At the HSE06 level, the Ru interstitial (Ru_i) in tetragonal TiBaO3 (space group P4mm) (remark: the perfect host is probably unstable at 0 K) shows a nearest-neighbour Ru–O distance, charge state +4 of 1.89 Å, a nearest-neighbour Ru–O distance, charge state +3 of 1.92 Å, a nearest-neighbour Ru–O distance, charge state +2 of 2.02 Å, a nearest-neighbour Ru–O distance, charge state +1 of 2.08 Å and a nearest-neighbour Ru–O distance, charge state 0 of 2.08 Å.
According to DD-RSH-CAM, a Ru dopant on a Hf site (Ru_Hf) in t-HfO2 (remark: this charge state isn't settled) has a nearest-neighbour Ru–O distance, charge state +1 of 1.90 Å, a ruthenium displacement from the lattice site in the +1 charge state of 0.45 Å, a nearest-neighbour Ru–O distance, charge state 0 of 1.91 Å, a ruthenium displacement from the lattice site in the 0 charge state of 0.35 Å, a nearest-neighbour Ru–O distance, charge state -1 of 2.03 Å and a ruthenium displacement from the lattice site in the -1 charge state of 0.32 Å.